* freestanding HfO2 membrane with (101) faces and 6 cation layers, derived from the tetragonal P42/nmc polymorph, indexed on a 3.6 × 3.6 × 5.2 Å cell, bare, doped with 1 Ta for Hf and 1 N for O per 45 Å² cell, dopants in the second cation layer: r2SCAN on r2SCAN+rVV10 geometries (remark: not checked against measurements; includes the doped film's leaving its phase) solution energy (taking up monoclinic TaON and giving off monoclinic HfO2) -0.538 eV per Ta, change in vacuum-level offset upon doping (face nearer the dopants minus far face) -2.61 eV